Simulation summary

MoPt2-type VPt2 | DFT-r2SCAN | absorption of a small sphere in water (400 to 700 nm) 7.5 μm²/μm³ | absorption of a small sphere in water (700 to 1350 nm) 3.0 μm²/μm³